Crystal & Space group & Functional & Density [g/cm³] & Energy above competing phases [meV/atom] & Cohesive energy [eV/atom] & States at Fermi level [per eV per atom] \\
\hline
ScCo$_2$Al intermetallic & Fm$\bar{3}$m, #225 & DFT (r2SCAN) & 5.99 & 4 & 4.69 & 0.31 \\